Calculated properties

formula, space group, case, functional, result
CsFeV2O7, "P2/c, no. 13", -, PBE+U, a-axis lattice constant 8.989 Å; b-axis length 5.019 Å; unit cell dimension c 7.037 Å; angle β between the conventional lattice vectors a and c 100.3 deg
HfMoO5, Pmn21, +2.4% uniaxial strain along [010], DFT-PBE, mh* (harmonic average over directions) 1.644 m0; elastic strain energy 6.123 meV per atom; uniaxial stress (tension positive) 5.888 GPa